When Ti on Si's site next to interstitial F in 4H-SiC in P63mc (4H polytype, charge +1, nearly C3v symmetry) is calculated with HSE06 at r2SCAN's lattice, the bond length r(F–C) in the defect centre is 1.418 angstrom.